r2SCAN+rVV10 predicts that the band of the rock of CH2 bonded to C and N (mixed with the rock of CH3 bonded to C; N-C stretch of CH3 bonded to N; the higher in wavenumber of 2 such; one mode per cell) at the reacting site after the step Hf(NEtMe)4 → Hf(NEtMe)3* + NEtMe* on bare buckled-dimer Ge(100)-p(2×2) surface (cell covering 1.3 square nanometres) (remark: not checked against measurements; the product may have lower forms) has an IIR per cell (E ⊥ surface) of 0.5 km/mol.
GGA-PBEsol predicts that ZrO₂ (Pca2₁, orthorhombic) (polar orthorhombic, axes b < c < a, uniaxial tension along [010], other stresses relaxed) has a true tensile stress at 15% strain of 36.7 GPa, a true tensile stress at 15.7% strain of 36.5 GPa and a true tensile stress at 16.2% strain of 36.2 GPa.
r2SCAN+rVV10//rev-vdW-DF2 predicts that the reaction Mo((CH3)3CN)2(N(CH3)2)2* → Mo((CH3)3CN)2(CH3NCH2)(N(CH3)2)* + H* on Mo(110) precovered with 24.0 B per nm² (1.75 nm² cell) (remark: this method puts whole depositions too far uphill; the search may have missed a lower arrangement of the layer; the products may have a lower form, or attract) has a reaction energy with each species adsorbed separately of 0.01 eV.
DD-PBE0 on HSE06 geometries gives a zirconium dopant on an indium site next to the oxygen self-interstitial (Zr_In–Oᵢ) in bixbyite In₂O₃ (Ia3̄, cubic) (charge 0, spin 1/2, on the In site with 6 O at a mean 2.19 Å, about C1 symmetry, nucleus: In with 6 O at 2.12 to 2.27 Å, 2.59 Å from the atom with the most spin) (remark: this charge is never the stable one; the sign means little, as η is near 1) a ¹¹⁵In nuclear quadrupole coupling constant of 157 MHz.
r²SCAN predicts that a Ga atom (bonded to 4 O; 2.44 Å from the defect) at an O vacancy with one H 3.0 Å away (charge -1; as H on metal; the missing O was bonded to 2 Ga and 2 Zn; the metals nearest to the vacant site are Ga at 1.1 Å, Ga at 1.7 Å, Zn at 2.5 Å, Ga at 3.2 Å and Zn at 3.4 Å) in amorphous Ga-Zn oxide (Ga:Zn = 2:1) (remark: not checked against measurements; a learned potential made the glass; metals trap two of the electrons; includes a lasting rearrangement of the glass; without the cell's charged background, about 0.2 eV higher per unit of positive charge; with the core hole its sign may differ) has an initial-state Ga 1s core-level binding energy shift relative to the Ga average in the defect-free film of -0.24 eV and a change in the atom's initial-state Ga 1s binding energy on introducing the defect of -0.26 eV.
r²SCAN gives N interstitial at the C-core Lomer dislocation in SiC (F4̄3m, cubic) (Burgers vector 1/2⟨110⟩, line along ⟨110⟩, glide plane (001), core structure: 5/7 ring, one defect per 12.3 Å of line) (remark: the crystal between the cell's cores is strongly sheared) a nearest-neighbour distance of N in the bulk, charge state +1 of 1.32 Å, a Löwdin charge of N in the bulk, charge state +1 of -0.62 e and a m_Hirshfeld(N) in the bulk, q = +1 of 0.11 μ_B.
PBEsol ΔSCF on HSE06 geometries predicts that a Si atom (bonded to 3 O at 1.62 to 1.65 Å and 1 Si at 2.49 Å; 1.3 Å from the defect's centre; 3.8 Å into the amorphous SiO2 from the interface) at an O vacancy (charge 0; 3.9 Å into the amorphous SiO2 from the interface) in a stack of SiO₂ film on (112̄0)-oriented 4H-SiC (remark: atoms' shifts narrowly missed their lab check; one small model of the interface; the frozen core made Si's shifts 12% too large in test molecules; includes this model's interface dipole) has a Si 2p core-level shift relative to the mean binding energy inside defect-free 4H-SiC of 2.04 eV, a Si 2p binding energy shift due to initial-state effects, relative to the line averaged over the 4H-SiC interior before the defect is introduced of 1.01 eV and a final-state contribution to the Si 2p core-level shift relative to the mean line inside defect-free 4H-SiC of 1.03 eV.
G0W0@ωB97X-D3(BJ)//ωB97X-D3(BJ) predicts that gaseous RhCp(cod) (name: (1,5-cyclooctadiene)(cyclopentadienyl)rhodium) (remark: not checked against measurements) has a binding energy of the occupied level numbered 25 from the HOMO, degenerate sets counted once of 21.8 eV, a binding energy of the occupied level numbered 26 from the HOMO, degenerate sets counted once of 22.3 eV, a binding energy of the occupied level numbered 27 from the HOMO, degenerate sets counted once of 24.0 eV, a binding energy of the occupied level numbered 28 from the HOMO, degenerate sets counted once of 25.6 eV and a binding energy of the occupied level numbered 29 from the HOMO, degenerate sets counted once of 26.8 eV.
PBEsol on rescaled r2SCAN geometries predicts that interstitial F in Ta4N5 (I4/m) (under 1 bar each of HF and H2, if no compound forms) (remark: not checked against measurements) has a log10 of the equilibrium concentration of dissolved F in atoms per host atom at 100 °C of -49.9, a log10 of the equilibrium concentration of dissolved F in atoms per host atom at 400 °C of -29.8 and a log10 of the equilibrium concentration of dissolved F in atoms per host atom at 800 °C of -20.4.
HSE06 on r2SCAN geometries gives cubic SiC (3C, F-43m) with 6.25% of the carbon atoms replaced by zinc (3.0×10²¹ cm⁻³) (periodic charge-neutral doping, pristine r2SCAN lattice constants, SOC not included) (remark: not checked against measurements; the valence band edge is ill-defined) a computed average energy above EV of the second-lowest minority-spin defect band in the gap of 2.25 eV, a computed lower band edge of the second-lowest minority-channel impurity band in the gap above EV of 1.94 eV, a computed upper edge of the second-lowest minority-channel impurity band within the gap, above the valence-band edge of 2.56 eV, an electron occupancy of the next-to-lowest minority-spin impurity band in the gap of 17 %, a percentage of the second-lowest minority-spin in-gap impurity band on Zn of 28 % and a weight of the second-lowest minority-spin in-gap impurity band on the atoms neighboring Zn of 31 %.
HSE predicts that N_O near the a-Al₂O₃/a-InGaZn₄O₇ interface (z = 0.8 Å into a-Al₂O₃ (z = 0 at interface 1), bonding neighbors: 2 Al, 1 Zn) (remark: one site in one model) has a total spin magnetization in charge state 0 of 1 μ_B, a minimum bond length at the N atom (N–Al bond), charge state 0 of 1.867 Å, an intrinsic atomic orbital charge, N atom, q = 0 of -0.88 e and a max. Hirshfeld spin per atom (N, q = 0) of 0.76 μ_B.
LAK on r2SCAN geometries predicts that an O atom (bonded to 1 In and 3 Zn; 3.95 Å from the defect) at an O vacancy with one H 2.9 Å away (charge -1; as H on metal; the missing O was bonded to 1 In and 3 Zn; the metals nearest to the vacant site are Zn at 1.5 Å, Zn at 1.6 Å, Zn at 1.9 Å, In at 2.7 Å and In at 2.9 Å) in amorphous indium-zinc oxide (1:2 In:Zn) (remark: such values missed their lab check; a learned potential made the glass; metals trap two of the electrons, and in HSE06 such forms are almost never as stable as charge +1) has a ¹⁷O quadrupole coupling constant (C_Q) of 1.46 MHz.
RPBE//rev-vdW-DF2 predicts that SiF adsorbed on Si-terminated tetragonal WSi2(112) precovered with 12.1 O per nm² (1.24 nm² cell) (remark: the same calculation in rev-vdW-DF2 missed its lab check on clean surfaces; the surface itself rearranges; the layer rearranges into a higher form than its reference, and a lower one may exist; an adsorbed state may be short-lived; may include a further rebuilding of the surface) has a formation energy relative to HF(g), SiH₄(g) and H₂(g) of -0.21 eV and a ΔE_ads relative to the clean surface (positive = weaker adsorption) of 0.65 eV.
binary-encounter-Bethe (BEB) theory on G0W0 levels//ωB97X-D3(BJ) predicts that gaseous Si(OMe)3(OAc) (name: (acetato)trimethoxysilane) (remark: not checked against measurements) has a position of the maximum in the electron ionisation cross-section of 84 eV.
ωB97M-V/SMD//B3LYP-D4 predicts that Si–O bond cleavage in Si(OH)₃-OSiH₃ (a cluster model of SiO₂) by H₃PO₄ in aqueous solution (A-type (associative) path, +1 explicit H2O, 1 M etchant) (remark: this method missed its lab check) has a gas-phase electronic contribution to ΔG‡ at 25 °C of -36.2 kJ/mol, a contribution of implicit solvation to the free energy of activation at 25 °C of 43.9 kJ/mol, a zero-point energy contribution to the Gibbs free energy of activation at 25 °C of 7.6 kJ/mol, a thermal correction to ΔH‡ at 25 °C (ZPE not included) of -7.1 kJ/mol and an entropy term (-TΔS) of the free energy barrier at 25 °C of 68.7 kJ/mol.
r²SCAN predicts that Zn at the Σ7 (321)[-111] symmetric tilt grain boundary in fcc Ir (most stable site, one solute atom per 0.83 nm²) has a shortest Zn–Ir interatomic distance involving the solute of 2.51 Å, a Q_Bader(Zn solute) of 0.65 e and an atomic volume of the Zn solute (Voronoi) of 15.8 Å3.